TaBaNO$_{2}$ [P4mm] was studied in PBEsol on HSE06 bands+SOC, where its electron mobility at 300 K (mean over directions) equals 56.04 cm²/(V s), its electron mobility at 300 K (in the basal plane) equals 78.69 cm²/(V s) and its electron mobility at 300 K (along c) equals 10.74 cm²/(V s).